Computed values

- orthorhombic Sn₂VNb₃ (Amm2): r2SCAN meta-GGA lowest optical phonon frequency at Γ (imaginary shown as negative) 104.5 1/cm
- orthorhombic Ta₂Zr₂SiGe (Imma), (001)-plane biaxial strain: -1%: PET-OMAD-S (machine-learned potential) lowest optical phonon frequency at Γ (imaginary shown as negative) 53.78 1/cm